When the neutral V_{Mg} defect (next to 6 Ga and 6 Mg) in Mg2Ga (R32, rhombohedral) (24-atom simulation cell, Ga-rich chemical potentials) is calculated with DFT (r2SCAN) (remark: doubtful), the energy of formation is 0.21 eV.